the gas-phase dissociative ionization e⁻ + LaMeCl2 → LaMeCl + Cl⁺ + 2 e⁻ / PBE0-D3(BJ)//ωB97X-D3(BJ) (remark: not checked against measurements) / reaction threshold energy from thermochemistry at 0 K 18.19 eV
fragmentation of gas-phase W(CO)2(PH3)⁺ to CO⁺ and neutral W(CO)(PH3) / ωB97M-V//ωB97X-D3(BJ) (remark: not checked against measurements; a ground state's spin is unsure) / dissociation energy at 0 K 9.89 eV
aqueous conversion of [Ba(H3SiO4)(H2O)7]⁺ (dodecahedral, singlet, ligand bound by 1 OH, protonated at O ×2 and coordinated O) to [Ba(H3SiO4)(H2O)6]⁺ (pentagonal bipyramidal, singlet, ligand bound by 1 O, protonated at O ×3), balanced by liquid water; ligand, in any protonation state: silicate / PBE0-D3(BJ)/SMD//B3LYP-D4 with no outer waters (remark: not checked against measurements) / ΔG° at 25 °C 4.4 kJ mol⁻¹
[Cu(C3H5NO2S)(H2O)3](aq), square pyramidal, doublet, ligand bound by 1 amine N and 1 thiol S; ligand, in any protonation state: L-cysteinate / B3LYP-D4/C-PCM with no outer waters / O–H bond length of the H with the most positive partial charge 0.972 Å / ZPE 427.2 kJ mol⁻¹ / CN of Cu 5